crystal & space group & case & method & remark & result \\
\hline
Al$_3$Os$_2$ & No. 139 & isolated 0.71 nm thick (001) slab, atomic layers: 5, termination: Al on Os (both surfaces), as-cut outer layer spacing: 1.26 Å & PBEsol on rescaled r2SCAN geometries & - & density of states at the Fermi level 0.218 states/(eV atom) \\
β-Si3N4(0001) with 6.0 NH2 and 6.0 NH per nm² & - & band of the C-C stretch of CH bonded to two C and Hf (mixed with the bend of CH bonded to two C and Hf; C-C stretch of CH3 bonded to C; the highest in wavenumber of 3 such; one mode per cell) at the reacting site after the step N-H* + Hf(MeCp)2Me(OMe) → N-Hf(MeCp)2(OMe)* + CH4, 1.5 nm² cell & PBEsol & not checked against measurements; the product may have lower forms; rough, from few k-points & integrated IR absorption intensity per cell, summed over both in-plane polarisations 3.5 km/mol \\
α-cristobalite SiO$_2$ (101) with silanol number α$_{OH}$ = 4.9 nm⁻² (single silanols) & - & C atom (in C6H18N3O3Zr; bonded to 3 H and N; one of 5 alike) of the adsorbed product of the step O-Zr(NMe2)3* + O3 → O-Zr(NMe2)2(NMeCH2-OOOH)* (earlier: Zr(NMe2)4 binds at O-H and loses NMe2 as HNMe2), areal coverage of 0.61 per square nanometer & r2SCAN ΔSCF on r2SCAN+rVV10 geometries & not checked against measurements; the product may have lower forms & C 1s core-level binding-energy shift relative to C bonded to 3 H and N in gaseous Zr(NMe2)4, averaged over 8 such atoms -0.02 eV; initial-state part of the C 1s shift (relative to C bonded to 3 H and N in gaseous Zr(NMe2)4, a mean over 8 such atoms) 0.53 eV; final-state effect on the C 1s BE shift relative to C bonded to 3 H and N in gaseous Zr(NMe2)4, an average over 8 such atoms -0.55 eV \\
extra Ir atom in porous organosilicate glass (SiCOH) with two methyl groups to three Si & - & average of the lowest-energy sites of the cells & DD-PBE0 on r2SCAN geometries & not checked against measurements; the glass is a bond-switching model & E(+/0) - E$_{VBM}$ 5.50 eV; E(0/-) - E$_{VBM}$ 7.03 eV \\
antipolar orthorhombic (Pbca) HfO2 with Lu on 6.25% of the cation sites and compensating vacancies on 1.56% of the O sites & - & clamped to the polar phase's (111) plane at 0% biaxial strain, in its own lowest orientation, one quasi-random Hf30Lu2O63 cell & PBEsol & not checked against measurements & ΔE relative to the polar Pca2_1 film -12.6 meV per formula unit \\
diamond cubic Si & Fd-3m & As on Si's site next to As on Si's site, net spin 0 μB at charge +2 and 1 μB at charge +1 & HSE06 & the pair isn't bound at some charges; such values missed their lab check & lattice relaxation energy in charge state +2, starting from the relaxed structure of charge state +1 0.22 eV; Huang–Rhys factor S for relaxation in charge state +2 from the geometry of charge state +1 8.6; effective vibrational energy ħΩ of the charge +2 state along the +2/+1 configuration coordinate 25 meV; lattice relaxation energy in charge state +1, starting from the relaxed structure of charge state +2 0.16 eV; Huang–Rhys factor S for relaxation in charge state +1 from the geometry of charge state +2 8.1; effective vibrational energy ħΩ of the charge +1 state along the +2/+1 configuration coordinate 20 meV \\
amorphous gallium zinc oxide with an atomic Ga:Zn ratio of 1:1 & - & O atom (neighbours Ga at 1.81 Å (which has 4 O), Zn at 1.89 Å (4 O), Zn at 1.95 Å (4 O); 2.65 Å from the defect) at interstitial H (charge -1; as H on metal; nearest metals Zn at 1.6 Å, Zn at 1.7 Å, Ga at 2.8 Å, Ga at 3.3 Å and Zn at 3.4 Å) & r²SCAN & not checked against measurements; a learned potential made the glass; usually not the lowest form at this charge; includes a lasting rearrangement of the glass; without the cell's charged background, about 0.2 eV higher per unit of positive charge; with the core hole its sign may differ & O 1s binding energy shift in the initial-state approximation, relative to the O mean in the pristine film -0.41 eV; ΔE$_B$(O 1s, initial state) with respect to the same site in the defect-free cell -1.01 eV \\
tetragonal strontium titanium oxide & No. 140 & Tc on the Ti site, charge -1, spin 1, about C2h symmetry, nucleus: O with 1 Ti at 1.87 Å, 1 Tc at 2.01 Å and 2 Sr at 2.70 to 2.71 Å, 2.01 Å from the atom with the most spin, mean of 2 alike & r2SCAN on HSE06 geometries & some of the distortion may be the host's own; in a test radical the isotropic part was over 25% off the all-electron value & isotropic hyperfine parameter a for ¹⁷O -2.91 MHz; ¹⁷O anisotropic hfi parameter (A∥ − a)/2 2.27 MHz \\
NH$_2$N* → NHN* + H* on Pt(111) & - & - & harmonic transition-state theory on r2SCAN+rVV10//rev-vdW-DF2 & the same calculation in rev-vdW-DF2 missed its lab check on barriers & log10 k$_{fwd}$ (s⁻¹) at 200 °C 4.3; log10 k$_{fwd}$ (s⁻¹) at 300 °C 5.9; log10 k$_{fwd}$ (s⁻¹) at 400 °C 7.0; common logarithm of the rate constant of the back reaction in s⁻¹ per site, at 300 °C and unit coverages 4.8 \\
oxygen-vacancy–sulfur complex near the interface of an amorphous HfO$_2$ film on amorphous InGa$_3$Zn$_2$O$_8$ & - & z = 0.2 Å into amorphous HfO$_2$, with z = 0 at interface 1 & HSE06 & one site in one model; includes a wider rearrangement of the stack; a lower structure may be missing; the passivant doesn't stay bonded at the defect; an unsure charge correction; not checked against measurements & E$_{bind}$ of S (isolated-atom reference, positive = stable against loss of the atom), E$_F$ at the amorphous InGa$_3$Zn$_2$O$_8$ VBM 12.73 eV; binding energy with respect to atomic S (positive = exothermic binding) at E$_F$ = E$_V$ + E$_g$/2 of amorphous InGa$_3$Zn$_2$O$_8$ 7.01 eV \\
WN (tungsten mononitride) & No. 221 & He hopping between interstitial positions & r²SCAN & not checked against measurements; a lower path may have been missed & E$_m$ (3D diffusion, without ZPE) 5.20 eV; activation barrier for 3D migration including zero-point vibrational energy 5.17 eV \\
Al(dmap)Cl adsorbed on Al/Cu-terminated η2-CuAl(001) (axes b < c < a) & - & dmap: 1-dimethylamino-2-propoxide & optB88-vdW//rev-vdW-DF2 & the same calculation in rev-vdW-DF2 missed its lab check & formation energy with respect to solid Al and gas-phase CH$_4$, H$_2$O, NH$_3$, HCl and H$_2$ -0.34 eV \\
zinc-blende boron monoarsenide & - & vanadium on the B site, total magnetic moment 2 μB for q = 0 and 3 μB for q = -1, metastable configuration at q = -1 & HISS & from an extrapolated curve; such barriers missed their lab check, and real ones can be far lower & ΔE$_b$ for electron capture, q = 0 (classical, from potential energy curves along the configuration coordinate) 0.07 eV \\
the gas-phase dissociation CoCp(vtms) → Co(vtms) + Cp & - & vtms: vinyltrimethylsilane & PBE0-D3(BJ)//ωB97X-D3(BJ) & not checked against measurements; a ground state's spin is unsure & bond strength (BDE, 0 K) 4.00 eV \\
additional germanium atom in an a-C:H matrix with 36 atomic percent hydrogen & - & defect charge 0, ensemble average over cells & r²SCAN & not checked against measurements; the glass is a bond-switching model; an electronic state is unsure; a lower path may be missing; the glass settles at the lowest site, which raises the barrier & activation barrier for moving 10 Å from the ground-state site 2.65 eV \\
beta-Ga2O3 & C2/m & Li on Ga's site, charge -1, spin 1/2, on the Ga site with 4 O at a mean 1.84 Å, about Cs symmetry, nucleus: O with 2 Ga at 2.01 Å and 1 Li at 2.03 Å, with the most spin & HSE06 & - & isotropic hyperfine parameter a for ¹⁷O -47.5 MHz; ¹⁷O anisotropic hfi parameter (A∥ − a)/2 -134 MHz; quadrupolar coupling constant χ of oxygen-17 -14.6 MHz; EFG asymmetry parameter η 0.24; Voronoi spin population of the atom 0.915 electrons; l = 0 projected spin population in the atom's PAW sphere 0.013 electrons \\
bixbyite indium sesquioxide & No. 206 & defect pair of N on the O site and Hf on the In site, charge 0, on the In site with 6 O at 2.13 to 2.23 Å, atom: In with 1 N at 2.13 Å and 5 O at 2.17 to 2.27 Å, 2.1 Å from the defect & r2SCAN ΔSCF & such values missed their lab check, which had only other elements & In 3d BE shift referenced to the same crystallographic site in the pristine host -0.31 eV; ΔE$_B$(In 3d) relative to the perfect-crystal In site average -0.30 eV; initial-state In 3d binding-energy shift with respect to the corresponding site in the pristine crystal -0.20 eV; final-state term of the In 3d CLS (referenced to the equivalent site in the defect-free bulk) -0.11 eV \\
monoclinic ZrO2 & P21/c & Hf on Zr's site next to Mg on Zr's site, charge 0, atom: Hf with 7 O at 2.05 to 2.26 Å, part of the defect & r²SCAN & - & ground-state q$_{Bader}$(Hf) 2.65 e \\
α-NbO2 & I41/a & C on O's site, on the 16f site with 3 Nb neighbours at a mean 2.04 Å & DD-RSH-CAM & a lower state may be missing; a charge may not be stable & zero-phonon line for hole capture in charge state -1 0.98 eV; E$_{rel}$ (h⁺ capture at q = -1) 0.59 eV; average phonon energy for hole capture in charge state -1 61 meV; Huang–Rhys factor (lower bound) for hole capture in the -1 charge state 9.7; classical NMP hole-capture barrier (initial charge state -1) 0.07 eV \\
3C-carborundum & No. 216 & interstitial C, 3C, q = 0, D$_{2d}$ & HSE06 at r2SCAN's lattice & the ground state's spin is unsure & C–C bond length at the defect 1.372 Å \\
(-111) HfF$_4$ surface & - & reaction Hf* + F* + C2H6(g) → Hf(C2H5)* + HF(g) at a top Hf atom (originally bonded to 6 F), in-plane supercell area: 1.78 nm2 & HSE06-D3(BJ)//r2SCAN+rVV10 & not checked against measurements & reaction energy of the ligand's uptake 2.23 eV \\
amorphous mixed oxide of indium, gallium and zinc in the atomic proportions 2:3:1 & - & O atom (bonded to 1 In, 2 Ga and 1 Zn; 2.65 Å from the defect) at interstitial H (charge -1; as H on metal; nearest metals Zn at 1.7 Å, Zn at 2.0 Å, In at 2.4 Å, In at 2.8 Å and Ga at 3.6 Å) & r²SCAN & such values missed their lab check; a learned potential made the glass; usually not the lowest form at this charge; includes a lasting rearrangement of the glass & ¹⁷O QCC (C_Q) -3.04 MHz; EFG asymmetry parameter η 0.74 \\
amorphous In-Ga-Zn oxide (In:Ga:Zn = 3:2:1) & - & In atom (bonded to 6 O; 3.34 Å from the defect) at an O vacancy holding one H (charge -1; as H on metal; the missing O was bonded to 2 In and 1 Ga; nearest metals In at 1.9 Å, In at 2.1 Å, Ga at 2.4 Å, Ga at 3.3 Å and Ga at 3.4 Å) & r²SCAN & not checked against measurements; a learned potential made the glass; it may ionize in a larger cell; metals trap two of the electrons, and in HSE06 such forms are almost never as stable as charge +1; without the cell's charged background, about 0.2 eV higher per unit of positive charge; with the core hole its sign may differ & In 1s binding energy shift in the initial-state approximation, relative to the In mean in the pristine film -0.44 eV; ΔE$_B$(In 1s, initial state) with respect to the same site in the defect-free cell -0.04 eV \\
bare (110)-oriented Mo & - & band of the bend of CH bonded to two C and Mo (the 3rd highest in wavenumber of 3 such; 2 modes per cell) at the reacting site after the step C5H5* → C5H4* + H* (earlier: Cp is adsorbed alone), slab model with a cell area of 1.1 nm² & rev-vdW-DF2 & such values missed their lab check in r2SCAN+rVV10; the product may have lower forms & harmonic vibrational frequency (intensity-weighted average) 778 cm⁻¹ \\